First-principles data

Calculations on the reaction O-SiHCl2* + NH2 → O-SiCl2* + NH3 (hydrogen abstraction by a radical; following O-H* + SiHCl3 → O-SiHCl2* + HCl; the grafted Si is bonded to one O of the surface) on α-cristobalite SiO2(101) surface with 4.9 single silanol groups/nm² (calculated in a cell of 1.63 square nanometers) with transition-state theory on RPBE//r2SCAN+rVV10 (remark: not checked against measurements; depends by tenths of an eV on whether the radical is hydrogen-bonded; depends on whether the radical takes a hydrogen bond) yield a log10 reaction rate (s⁻¹ per free site, from the gas, 1 Torr, 100 °C) of 2.4, a log10 reaction rate (s⁻¹ per free site, from the gas, 1 Torr, 200 °C) of 2.7, a log10 reaction rate (s⁻¹ per free site, from the gas, 1 Torr, 300 °C) of 3.0 and a log10 reaction rate (s⁻¹ per free site, from the gas, 1 Torr, 400 °C) of 3.1.
Calculations on the etch step (*Si)(*SiH)2SiH + NH3(g) → (*SiH)2SiH(NH2) + *SiH (NH3 breaking the Si-Si back bond) on Si(110):H (1 H per top Si) (computational cell spanning 1.25 nm² in the surface plane) with transition-state theory on r2SCAN+rVV10 (remark: this method missed its lab check on barriers) yield a log10 reaction rate (s⁻¹ per free site, from gas, 1 Torr, 25 °C) of -13.1, a log10 reaction rate (s⁻¹ per free site, from gas, 1 Torr, 250 °C) of -6.5, a log10 reaction rate (s⁻¹ per free site, from gas, 1 Torr, 600 °C) of -2.9 and a base-10 logarithm of the first-order rate constant in s⁻¹ for reaction of the adsorbed reactant at 25 °C of -7.5.